| Formula | Method | Remark | Activation energy from the adsorbed reactant [eV] |
|---|---|---|---|
| the reaction cyclo[C(C(CH2)2)CHCHC(CH3)CHCH]* → cyclo[C(C(CH2)2)CCHC(CH3)CHCH]* + H* on Ru(10-15) | rev-vdW-DF2 | this method missed its lab check | 0.61 |